First-principles data

ScNiAs2 [P-3m1] | r²SCAN | average volume per atom 17.1 A^3/atom